Calculated properties

We ran r2SCAN meta-GGA on Cd₁₅NiSi₁₆N₃₂ (P1, triclinic) and found that its incompressibility is 191 GPa. We ran r2SCAN+D4 on Sb₃AsS₆ (Pmc2₁, orthorhombic) and found that its incompressibility is 26 GPa.